| compound | space group | system | method | remark | result |
|---|---|---|---|---|---|
| CuFeSeTe | Pmm2 | - | MACE-MPA-0 (machine-learned potential) | doubtful: it includes the strain energy of another functional's geometry | formation energy from the elements -0.10 eV/atom |
| TiSn3Se8 | C2/m | - | SCAN | doubtful | density of states within about 0.4 eV of the Fermi energy 0.169 states/eV per atom |
| MgHgSeTe | P3m1 | - | PET-MAD-S 1.6 (machine-learned potential) | - | average volume per atom 31.5 Å^3/atom |
| Ge₂SbBiTe₅ | P3m1 | - | rev-vdW-DF2 | - | a 4.302 Å; cell parameter along the c axis 17.23 Å; D_calc 6.698 g/cc; average nearest-neighbor distance ⟨dNN⟩ 3.017 Å |
| Ti-Ta-Nb-Ru compound TiTaNbRu₃ | Pmm2 | - | PBEsol | - | formation energy from the elements -0.41 eV/atom |
| Hf-W compound HfW | P4/mmm | - | r²SCAN | - | formation energy from the elements 0.36 eV/atom |
| Al3NPAs | P3m1 | +2.4% uniaxial strain along [0001], other dimensions held | PET-OMat-S+D3(BJ) (machine-learned potential) | - | E_strain 6.606 meV/atom; applied uniaxial stress (σ > 0 for tension) 4.925 GPa |
| ScBN2 | R3m | - | PBEsol | - | static dielectric constant 22.4 |